DFT results

monoclinic MgZnSn₃O₈ (Cm, #8), neutral tin vacancy defect (site 2 of 2), 26-atom cell, μ_i = μ_i(pure element) by r2SCAN+D3(BJ) → E_f 11.3 eV
triclinic Mo₄S₂Se₃Te₃ (P1, #1), neutral molybdenum vacancy defect (next to 2 S, 1 Se and 3 Te), 24-atom cell, μ_i = μ_i(pure element) by HSE06 hybrid DFT (remark: doubtful: it includes the strain energy of another functional's geometry) → E_f 4.5 eV
orthorhombic V₁₃Cr₃ (Amm2, #38), neutral vanadium-on-chromium antisite defect (next to 1 Cr and 7 V), 32-atom host supercell, Cr-rich regime by r2SCAN+rVV10 → E_f -0.1 eV
monoclinic Mg₃Hf₂TaN₆ (C2/m, #12), neutral magnesium vacancy defect (site 1 of 2), 36-atom cell, μ_i = μ_i(pure element) by SOGGA (remark: doubtful: it includes the strain energy of another functional's geometry) → E_f 2.1 eV